Calculated properties

According to r2SCAN+rVV10, the reaction O-H* + Si2Cl6 → O-SiCl3* + SiHCl3 on methylated a-SiO2 (SiOCH model) with 2.8 Si-CH3 and 1.4 OH per nm² (1.45 nm² supercell) (remark: one patch of a glass that a learned potential made; the slab may have a lower form) has a Si-O distance of the bond formed in the reaction, in the product geometry of 1.60 Å.